DFT results

- Cr3(PO4)2 (space group P21/c), O and P on each other's sites, charge: 0: r2SCAN+U (remark: ends as another defect, in which an exchanged atom lies far from the site that it was given) formation energy of a close antisite pair 9.73 eV
- orthorhombic Sc2KF7 (space group Cmmm), single K ↔ Sc site swap, charge: 0: r2SCAN formation energy of a close antisite pair 2.74 eV
- Sc3Fe2Si3 (space group Cmcm), Fe and Si on each other's sites, charge: 0: r2SCAN formation energy of a close antisite pair 2.06 eV
- Nb2CAs MAX phase (space group P63/mmc), single As ↔ Nb site swap, charge: 0: r2SCAN formation energy of a close antisite pair 8.01 eV
- orthorhombic Co5B16 (space group Pmma), single B ↔ Co site swap, charge: 0: r2SCAN formation energy of a close antisite pair 3.02 eV
- hexagonal AgMgGd (space group P-62m), single Ag ↔ Mg site swap, charge: 0: r2SCAN formation energy of a close antisite pair 0.81 eV
- VPt3 (space group Pm-3m), Pt and V on each other's sites, charge: 0: r2SCAN formation energy of a close antisite pair 1.11 eV
- orthorhombic Pt3Ta (space group Pmmn), single Pt ↔ Ta site swap, charge: 0: r2SCAN formation energy of a close antisite pair 2.40 eV
- rhombohedral GdTlSe2 (space group R-3m), single Gd ↔ Tl site swap, charge: 0: r2SCAN+rVV10 formation energy of a close antisite pair 1.89 eV
- PtAg3 (space group Pm-3m), Ag and Pt on each other's sites, charge: 0: r2SCAN formation energy of a close antisite pair 0.00 eV
- orthorhombic Co2Y3Ge3 (space group Cmcm), single Co ↔ Ge site swap, charge: 0: r2SCAN formation energy of a close antisite pair 1.63 eV
- Gd11Y5O24 (space group C2), Gd and Y on each other's sites, charge: 0: r2SCAN formation energy of a close antisite pair 0.00 eV
- hexagonal SrP (space group P-62m), single P ↔ Sr site swap, charge: 0: r2SCAN+rVV10 (remark: ends as another defect, in which an exchanged atom lies far from the site that it was given) formation energy of a close antisite pair 7.26 eV
- tetragonal In2SeS2 (space group I41md), single S ↔ Se site swap, charge: 0: r2SCAN+rVV10 formation energy of a close antisite pair 0.14 eV
- monoclinic ZnTa2P6O21 (space group P21/c), single Ta ↔ Zn site swap, charge: 0: r2SCAN formation energy of a close antisite pair 1.50 eV
- triclinic Cu4O9P2 (space group P-1), single O ↔ P site swap, charge: 0: r2SCAN (remark: ends as another defect, in which an exchanged atom lies far from the site that it was given) formation energy of a close antisite pair 10.03 eV
- β-Mn-type Al2Mo3C, single Al ↔ Mo site swap, charge: 0: r2SCAN formation energy of a close antisite pair 0.67 eV
- orthorhombic AlZnON (space group Pmc21), single Al ↔ Zn site swap, charge: 0: r2SCAN formation energy of a close antisite pair 0.71 eV
- orthorhombic strontium stannate (space group Pnma), single Sn ↔ Sr site swap, charge: 0: r2SCAN formation energy of a close antisite pair 4.60 eV
- hexagonal nickel nitride, single N ↔ Ni site swap, charge: 0: r2SCAN (remark: ends as another defect, in which an exchanged atom lies far from the site that it was given) formation energy of a close antisite pair 4.79 eV
- K2Ta3Cl9 (space group C2/m), K and Ta on each other's sites, charge: 0: r2SCAN+rVV10 (remark: ends as another defect, in which an exchanged atom lies far from the site that it was given) formation energy of a close antisite pair 6.88 eV
- Zr9S2 (space group I41/amd), S and Zr on each other's sites, charge: 0: r2SCAN formation energy of a close antisite pair 2.33 eV
- cubic AlIn3Sb4 (space group P-43m), single Al ↔ In site swap, charge: 0: r2SCAN+rVV10 formation energy of a close antisite pair -0.02 eV
- cubic Zn2Zr4N (space group Fd-3m), single Zn ↔ Zr site swap, charge: 0: r2SCAN formation energy of a close antisite pair 1.00 eV
- orthorhombic AlCa2F7 (space group Pnma), single Al ↔ Ca site swap, charge: 0: r2SCAN formation energy of a close antisite pair 2.65 eV
- orthorhombic Rh5Ti3 (space group Pbam), single Rh ↔ Ti site swap, charge: 0: r2SCAN formation energy of a close antisite pair 1.95 eV
- rosiaite-type strontium metaantimonate, single Sb ↔ Sr site swap, charge: 0: r2SCAN formation energy of a close antisite pair 8.92 eV
- tetragonal Sn6Ru4Y (space group I-42m), single Sn ↔ Y site swap, charge: 0: r2SCAN formation energy of a close antisite pair 2.21 eV
- trigonal Ru2SrO6 (space group P-31m), single Ru ↔ Sr site swap, charge: 0: r2SCAN formation energy of a close antisite pair 6.37 eV
- zinc blende gallium(III) nitride, single Ga ↔ N site swap, charge: 0: r2SCAN formation energy of a close antisite pair 14.98 eV
- cubic Co7Fe (space group Fm-3m), single Co ↔ Fe site swap, charge: 0: r2SCAN formation energy of a close antisite pair 0.05 eV
- orthorhombic silver thioarsenate (space group Pmn21), single Ag ↔ As site swap, charge: 0: r2SCAN formation energy of a close antisite pair 2.63 eV